Calculated properties

r2SCAN, of the electrons alone, at long wavelengths predicts that Pb2SeBr2 in P-3m1 has a birefringence of 0.495 and a refractive index of 2.613.
r2SCAN, of the electrons alone, at long wavelengths gives AgTaOCl₄ in No. 12 a birefringence of 0.276 and a refractive index of 2.053.